Formula, Symmetry, Case, Theory, Remark, Result
AgIn3Te2Se3, P1, -, r2SCAN+rVV10, -, enthalpy of formation -0.51 eV atom⁻¹
HgZn15Si16N32, P1, -, r2SCANh, -, cell volume per atom 10.3 A^3/atom
Heusler LiNi2Ge, "Fm-3m, #225", -, r2SCAN, -, net magnetic moment μ 0.00 μB/atom
orthorhombic La2IrSi3, "Fmmm, #69", -, r2SCAN+rVV10, -, mass per unit volume 7.10 g/cm³; signed distance to the hull of all other phases (positive above) 9 meV per atom; crystal binding energy relative to isolated atoms 6.07 eV atom⁻¹; density of states at the Fermi level 0.31 per eV per atom
Ti2SnO6, I41/amd, -, r2SCAN+U, -, enthalpy of formation -2.80 eV atom⁻¹
orthorhombic CaLaCoCuGe2N2, "Pmm2, #25", (111) facet, r2SCAN, "on the second side of (111), N next to Ca and La, H to N", NH3 dissociated-state energy with the fragments next to each other (r2SCAN meta-GGA) -0.54 eV
trigonal HgSCl, "P-3m1, #164", -, r2SCAN+rVV10, -, enthalpy of formation -0.22 eV atom⁻¹
corundum diiridium trioxide, -, -, HSE06, -, computed band gap 2.66 eV
K8Ba3PbIr4O16, Fmm2, -, r2SCAN, -, largest site-resolved magnetic moment 1.13 μB; Js 0.00 T; E(lowest non-FM order) − E(FM) -5 meV per magnetic atom
cubic ordered Sr0.25Ca0.75, "Pm-3m, #221", -, PBEsol, -, bulk modulus B0 16 GPa
TiNiAl2, Cmcm, -, r2SCAN+rVV10, -, computed band gap 0.00 eV
trigonal TaMo5HTe8, "P31, #144", (01-12) facet, r2SCAN, -, surface energy σ 0.41 J/m2